Relaxed structures from a DFT study of N on O's site near the interface of amorphous Al2O3 on amorphous InGa3Zn2O8

They can include metastable forms and reference structures, such as a clean host or a free molecule. Learned potentials proposed many of the starting structures, and made any amorphous part.

A periodic cell (Al104Ga60In20NO315Zn40, charge +1), relaxed in HSE06:
540
Lattice="11 11 0 -11 11 0 0 0 25.3497" pbc="T T T"
O -3.127 9.372 0.219
O 7.872 9.372 0.224
Ga -2.628 14.919 0.214
Ga -2.651 3.989 0.292
O 0.271 9.912 0.251
O 0.293 20.906 0.312
In 2.536 14.889 0.389
In 2.5 3.909 0.455
O -5.402 7.182 0.697
O 5.58 7.241 0.668
Zn -3.451 11.326 0.698
Zn 7.563 11.307 0.738
Zn -7.4 11.682 0.69
Zn 3.579 11.686 0.683
Ga -1.418 9.093 0.931
Ga -5.473 16.264 0.932
Ga -1.408 20.082 0.939
Ga 3.44 7.366 0.993
Ga 5.538 16.235 0.957
Ga 3.456 18.319 1.006
O 3.675 5.495 1.116
O 3.686 16.446 1.129
O -2.042 16.469 1.14
O -2.042 5.519 1.204
In -0.011 6.198 1.225
O 1.512 7.729 1.164
O -5.218 14.202 1.199
O 5.785 14.167 1.206
O 1.533 18.717 1.211
In -0.013 17.185 1.266
O -2.011 13.837 1.585
O -2.066 2.878 1.651
Zn -0.118 2.876 1.735
O 3.281 10.109 1.73
O 0.349 11.982 1.733
O -8.018 13.301 1.684
O 2.963 13.306 1.672
Zn -0.061 13.876 1.665
O 0.338 0.995 1.8
O -7.714 10.119 1.753
Zn -9.554 9.683 1.927
Zn 1.426 9.735 1.879
O -2.022 10.556 2.133
O 8.98 10.534 2.155
O 6.28 11.345 2.208
O -4.723 11.36 2.177
O 0.776 4.485 2.318
O -1.112 7.819 2.33
O -1.133 18.788 2.332
O 0.732 15.474 2.363
Ga -4.961 13.103 2.606
Ga 6.04 13.087 2.627
O -5.011 5.508 2.788
Zn -2.668 6.452 2.815
O -7.058 7.81 2.766
O 3.93 7.831 2.762
O -5.021 16.542 2.763
Zn -2.711 17.401 2.754
O -3.759 8.02 3.075
O 7.244 8.001 3.093
Ga -0.717 11.393 3.135
Ga 10.276 11.364 3.182
Zn -2.378 3.707 3.322
Ga -5.377 7.284 3.329
Ga 5.609 7.306 3.341
Zn -2.304 14.659 3.267
Ga -7.142 9.882 3.463
Ga 3.842 9.873 3.45
In -3.718 10.022 3.462
In 7.279 10.001 3.485
Ga -8.177 13.014 3.462
Ga 2.825 13.025 3.459
O 0.375 9.855 3.59
O 0.368 20.824 3.613
O 0.949 6.738 3.877
O -3.72 13.442 3.926
O -6.349 13.544 3.853
O 4.646 13.543 3.861
Zn -6.223 15.578 3.881
Zn 4.768 15.577 3.91
O 0.942 17.726 3.891
Ga -0.276 8.099 3.964
O 7.257 13.442 3.968
Ga -0.304 19.068 3.968
Ga 1.27 4.83 4.066
O -8.129 11.357 4.147
O 2.86 11.356 4.119
Ga 1.259 15.819 4.092
O -1.005 1.835 4.307
O -2.327 5.266 4.347
Zn 2.801 7.143 4.302
O -0.998 12.848 4.276
O -2.317 16.231 4.29
Zn 2.793 18.139 4.295
O 5.409 9.749 4.391
O -5.574 9.764 4.391
O 1.757 2.964 4.567
O 3.107 5.216 4.648
O 1.764 13.957 4.585
O 3.102 16.218 4.675
O -2.377 10.679 4.939
O 8.627 10.672 4.947
O -8.035 8.914 5.013
O 2.944 8.924 5.019
Zn -9.393 10.331 5.123
Zn 1.597 10.352 5.122
O -5.836 7.219 5.151
O 5.126 7.222 5.155
Ga -2.7 12.521 5.203
Ga 8.3 12.516 5.229
O -0.967 8.03 5.634
Ga -5.525 13.457 5.555
Ga 5.483 13.454 5.564
O -5.101 15.263 5.599
O 5.895 15.261 5.627
O -1.001 19.003 5.628
O 0.519 4.709 5.803
O 0.519 15.693 5.83
Zn -0.322 2.931 5.87
Zn -0.307 13.908 5.874
Ga -6.379 8.842 5.96
Ga 4.596 8.853 5.971
O 6.638 12.149 6.127
O -4.36 12.164 6.114
In -3.217 4.995 6.248
In -3.201 15.977 6.192
Zn 4.791 5.846 6.399
Zn 4.789 16.862 6.406
O -2.26 2.861 6.511
In 2.429 3.854 6.503
O -2.256 13.857 6.488
In 2.434 14.854 6.526
Zn -0.26 6.338 6.582
Zn -0.269 17.331 6.591
In -1.889 9.579 6.697
In 9.091 9.557 6.697
O 0.571 10.301 6.7
O -6.959 13.441 6.727
O 4.044 13.44 6.737
O 0.576 21.296 6.695
O -6.464 10.433 6.978
O 4.523 10.445 6.992
O -3.908 9.176 7.225
O 7.071 9.167 7.224
O 0.944 2.486 7.44
Ga -4.697 10.816 7.367
Ga 6.295 10.812 7.389
O 1.331 18.063 7.44
O -1.811 5.734 7.485
O 1.304 7.075 7.491
O 0.952 13.466 7.45
O -1.831 16.713 7.467
O -4.699 6.022 7.645
O -4.71 16.998 7.644
O 3.604 5.082 7.715
O 3.625 16.084 7.736
O -6.78 8.038 7.763
O 4.201 8.05 7.774
Ga 0.843 8.766 7.794
Zn -9.523 11.613 7.753
Zn 1.496 11.596 7.782
Ga 0.855 19.748 7.764
O 8.843 11.248 8.086
O -2.145 11.264 8.067
Ga -6.571 12.905 8.434
Ga 4.437 12.922 8.447
O -0.896 19.8 8.42
O -0.898 8.89 8.505
In -2.974 13.206 8.464
In 8.028 13.215 8.486
Ga -7.147 9.771 8.646
Zn 2.859 6.69 8.691
Ga 3.851 9.785 8.666
O -4.888 12.154 8.694
O 6.116 12.164 8.703
Zn 2.866 17.705 8.672
In -4.824 7.828 8.773
In 6.15 7.812 8.765
O -8.965 9.494 8.911
O 2.028 9.542 8.913
O -7.87 11.722 8.858
O 3.145 11.745 8.902
Ga -5.578 15.816 8.923
Ga 5.439 15.834 8.929
O -3.882 3.999 9.033
O -3.906 14.97 9.055
Ga 0.358 2.75 9.209
Zn -2.221 5.133 9.248
Ga 0.356 13.735 9.218
Zn -2.255 16.108 9.231
O -1.36 3.222 9.536
O -1.371 14.202 9.513
O -5.54 9.689 9.624
O 5.469 9.697 9.627
O -6.538 14.285 9.634
O 4.492 14.301 9.649
O 0.248 0.88 9.682
O 0.249 11.873 9.705
Ga -1.401 10.912 9.763
Ga 9.58 10.968 9.789
O 1.61 14.947 9.826
O 1.583 3.958 9.852
O 4.808 6.282 9.929
Ga -1.506 7.919 9.943
O -3.245 18.289 9.946
Ga -1.532 18.888 9.86
O -6.132 6.3 9.953
O -3.226 7.332 9.977
Zn -9.085 11.033 10.336
O -0.961 6.242 10.406
Zn 1.919 11.071 10.38
O -0.964 17.227 10.352
O 2.068 6.921 10.626
Zn -4.718 11.227 10.559
Zn 6.292 11.246 10.561
O -2.785 11.972 10.556
O 8.21 12.029 10.566
O 2.082 17.908 10.589
Ga 3.058 3.333 10.812
Ga 3.087 14.358 10.823
O -1.217 20.464 10.92
O -1.198 9.48 11.012
In 0.719 16.402 11.129
In 0.719 5.409 11.219
O -8.037 9.794 11.332
O 2.953 9.809 11.353
O -8.564 12.728 11.502
O 2.453 12.779 11.55
In -1.848 2.628 11.67
Zn -3.146 6.321 11.749
Ga 4.404 6.342 11.729
In -1.869 13.547 11.651
Zn -3.177 17.296 11.736
Ga 4.472 17.358 11.748
Ga 2.161 8.285 11.887
Ga 2.182 19.265 11.854
O 3.536 4.647 12.026
O -0.025 14.503 11.957
O 3.587 15.667 12.038
O -0.037 3.592 12.068
O -2.855 4.443 12.139
O -5.689 12.002 12.067
O 5.338 12.015 12.076
O -2.768 15.433 12.12
O -4.91 6.924 12.415
O 6.044 6.897 12.357
Zn -7.339 11.142 12.521
Zn 3.701 11.149 12.523
Ga -1.164 20.068 12.748
O -0.708 1.093 12.774
Ga 1.073 1.513 12.784
O 3.467 7.454 12.938
Ga -1.141 9.115 12.87
O -0.671 12.104 12.875
Ga 1.11 12.57 12.852
O 3.49 18.455 12.931
O -2.555 18.869 12.908
O -2.485 7.845 12.981
O 0.631 8.343 13.03
O 0.611 19.285 12.95
O 0.627 16.602 13.246
O 0.679 5.666 13.335
Ga -4.809 12.844 13.403
Ga 6.682 8.233 13.505
Ga -4.235 8.26 13.548
O -9.055 11.023 13.513
O 2.027 11.105 13.544
Ga 6.202 12.806 13.451
O -2.966 13.097 13.601
O 8.038 13.086 13.617
O -5.001 14.659 13.642
O 5.993 14.618 13.747
Al 0.03 15.027 13.66
Zn -6.882 15.089 13.745
Al -3.18 4.08 13.835
Al 0.152 4.068 13.835
O 6.536 10.024 13.802
O -4.398 10.055 13.796
Al -3.169 15.078 13.803
Zn 4.128 15.134 13.773
O 1.372 2.784 14.013
O 1.282 13.88 14.109
Al 0.692 18.01 14.23
Al 0.722 7.083 14.324
O 9.722 10.036 14.307
O -1.3 10.044 14.453
Ga 9.436 11.961 14.527
O -1.47 4.01 14.575
Ga -1.533 11.967 14.608
O -1.453 14.99 14.597
Al -7.252 7.485 14.737
Al 3.772 7.481 14.732
O -3.476 16.626 14.687
O -3.487 5.607 14.793
O 4.188 5.676 14.971
O 5.697 7.608 15.018
O 4.223 16.718 15.025
O -5.227 7.623 15.066
O -7.656 9.251 15.098
O 3.408 9.272 15.112
Al -9.015 10.438 15.146
O -5.455 12.372 15.122
Al 2.074 10.491 15.161
O 5.543 12.311 15.164
O 2.097 17.785 15.228
O -0.725 18.257 15.213
O 2.13 6.823 15.316
Al -4.47 10.87 15.328
O -0.652 7.311 15.376
Al 6.496 10.774 15.362
O 3.32 3.396 15.497
O 3.331 14.444 15.511
Al -5.107 16.793 15.526
Al -5.099 5.803 15.619
Al -2.23 6.524 15.743
Al -1.051 19.971 15.714
O -0.441 1.894 15.844
Al 1.504 2.489 15.786
O 0.836 4.274 15.841
Al 2.557 5.093 15.817
Al -2.304 17.505 15.775
O 8.102 11.338 15.893
O -2.897 11.434 15.94
O -0.433 12.936 15.945
Al 1.476 13.539 15.88
Al 2.588 16.145 15.895
Al -1.044 9.034 15.965
O 0.711 9.707 16.012
O -8.709 11.918 16.034
O -2.738 8.241 16.078
O 2.336 11.982 16.064
O 0.625 20.624 16.075
Al -6.151 13.716 16.172
Al 4.847 13.707 16.151
O 0.917 15.315 16.193
O -2.666 19.279 16.158
Al -1.127 3.564 16.346
Al -1.171 14.593 16.408
O -5.228 9.836 16.502
O -5.134 15.148 16.451
O 5.868 15.14 16.483
O 5.82 9.717 16.6
Al -4.424 8.222 16.737
Al 4.13 9.291 16.739
Al -6.881 9.365 16.7
O -2.82 2.868 16.944
O -1.934 5.183 16.914
Al 6.707 8.152 16.921
O -1.927 16.211 16.93
O -2.855 13.953 17.029
O -4.197 17.372 16.98
O -6.723 7.677 17.069
O -4.232 6.38 17.16
O 4.141 7.622 17.17
Al -3.604 4.421 17.343
Al 8.086 12.199 17.441
Al -3.644 15.585 17.395
Al -2.942 12.281 17.506
O 2.618 5.229 17.57
O -8.039 10.194 17.613
O 3 10.202 17.636
O 2.722 16.364 17.643
O 1.62 2.539 17.743
Al 1.217 9.675 17.724
O -6.618 12.942 17.653
O 4.424 12.989 17.667
O 1.665 13.549 17.831
Al 1.227 20.602 17.782
Al -8.23 12.017 17.894
Al 2.813 12.047 17.907
Al 2.795 6.92 18.026
O 1.418 7.991 18.115
O -0.764 9.179 18.052
O -0.569 3.478 18.175
O -0.554 14.478 18.241
Al 1.243 15.399 18.204
Al 3.153 17.979 18.193
O 1.691 18.955 18.225
Al 1.235 4.298 18.334
O -4.37 11.646 18.34
O 6.648 11.658 18.33
O 9.495 11.771 18.422
O -0.606 19.975 18.417
Al 0.03 1.785 18.494
O -4.075 8.555 18.457
O -1.529 11.871 18.505
O 0.235 5.762 18.592
O 7.045 8.616 18.62
O -10.012 11.178 18.582
O 1.008 11.207 18.607
Al 0.063 12.813 18.557
O 0.073 16.812 18.603
Al -1.443 5.088 18.894
Al -3.655 6.858 18.908
Al -0.19 7.491 18.855
O -1.907 6.896 19.003
Al 0.206 18.479 19.037
O -3.376 4.794 19.058
Al -1.41 15.879 19.06
Al -5.794 12.561 19.206
Al 5.262 12.616 19.206
Al -1.447 10.294 19.337
N -3.357 15.797 19.252
O -2.68 17.191 19.348
Al -4.525 10.084 19.376
Al 6.527 10.189 19.435
Al 9.641 10.279 19.406
O 3.549 11.945 19.647
O 3.209 6.761 19.731
O -6.161 9.358 19.683
O -7.531 11.916 19.662
O 3.649 17.801 19.84
Al 7.211 7.413 19.909
O 4.923 9.323 19.859
O 1.934 15.34 20.046
O 1.858 4.158 20.081
O -4.873 6.457 20.131
O 5.748 6.458 20.11
O -5.015 13.939 20.128
O 6.127 13.921 20.143
O 0.525 1.854 20.212
O -2.94 10.104 20.218
O 8.117 10.27 20.271
O 0.607 12.902 20.276
Al 4.539 7.696 20.435
Al -4.675 4.712 20.546
Al -9.884 11.146 20.478
Al 1.093 11.15 20.49
Al -4.855 15.722 20.54
O -1.134 4.79 20.626
O 0.23 7.638 20.585
O -8.794 9.72 20.605
O 2.251 9.752 20.603
O -5.205 11.486 20.622
O 5.825 11.492 20.634
Al -5.94 7.848 20.692
Al -7.117 10.469 20.698
Al 3.91 10.542 20.698
Al 2.852 5.412 20.819
O -0.464 10.351 20.772
O -1.014 15.629 20.777
Al 3.08 16.491 20.842
O 0.331 18.445 20.756
O -0.43 21.34 20.86
Al 1.444 14.075 21.216
Al 1.252 2.975 21.292
O 4.338 4.628 21.39
Al -0.027 6.027 21.387
O 7.091 8.217 21.436
O 4.496 15.562 21.38
Al 1.752 8.172 21.523
Al 6.73 12.838 21.491
Al -4.394 12.853 21.483
O -4.622 8.611 21.648
Al 0.24 16.765 21.643
Al 1.891 19.164 21.622
O 1.705 6.206 21.886
O 3.619 8.074 21.895
O -7.265 8.264 21.924
Al -3.286 9.617 21.891
Al 7.936 9.628 21.923
O 8.401 13.331 22.008
O -2.714 13.375 21.959
O -3.763 15.937 22.032
O 1.993 17.282 21.984
O -3.645 4.838 22.052
Al -2.11 15.2 22.127
Al -1.885 4.18 22.177
O 2.82 13.413 22.196
O 1.118 11.374 22.285
O -9.842 11.453 22.263
O -8.309 13.537 22.316
O 0.15 3.702 22.419
O 4.024 10.919 22.492
O -6.987 10.989 22.49
O 0.685 15.031 22.457
Al -0.296 10.201 22.596
Al 4.255 14.353 22.648
O -1.144 6.089 22.732
O -1.811 9.085 22.726
Al -6.833 14.444 22.693
Al -0.177 21.231 22.666
O 7.24 11.068 22.844
O -5.331 13.516 22.841
O -1.07 17.049 22.808
O -1.663 20.113 22.839
O -3.814 11.132 22.851
O 5.737 13.398 22.854
O 0.883 8.82 23.024
Al 2.582 11.825 23.043
Al -8.405 11.885 23.077
O 0.997 19.872 23.09
Al -4.297 5.749 23.438
O -5.865 6.393 23.372
O 5.091 6.379 23.441
Al -6.672 7.899 23.514
Al 4.284 7.878 23.494
Al -5.534 10.81 23.532
Al 5.502 10.841 23.518
Al -2.487 12.396 23.452
Al 8.573 12.373 23.506
Al -4.325 16.8 23.467
Al -1.68 7.502 23.561
Al -1.626 18.481 23.584
O -0.981 11.51 23.849
O 10.09 11.524 23.916
O -1.672 14.758 23.899
O -1.72 3.835 24.047
O 5.545 9.114 23.952
Al 0.05 3.923 24.127
O -3.328 7.108 24.064
Al 0.092 14.987 24.073
O -3.299 18.116 24.072
O -5.53 9.157 24.166
O 4.12 14.446 24.404
O -6.913 14.507 24.451
O 2.97 8.071 24.634
O -8.846 11.578 24.716
O 2.155 11.577 24.692
O 2.989 18.991 24.658
Al 1.123 8.406 24.777
Al -5.256 13.615 24.771
Al 5.781 13.567 24.788
O -4.297 15.608 24.838
Al 1.165 19.395 24.825
O -4.313 4.593 24.855
O 5.177 11.834 24.92
O -5.832 11.883 24.895
O -3.428 12.938 24.858
O 7.583 12.869 24.882
O 0.967 5.151 24.973
O -0.655 7.714 24.991
Al 6.67 8.213 25.033
O 0.97 16.153 25.042
O -0.616 18.707 25.022
Al -4.338 8.194 25.072
O 0.551 13.603 25.07
O 0.56 2.604 25.165
Al 0.439 11.77 25.212
Al 0.461 0.768 25.292
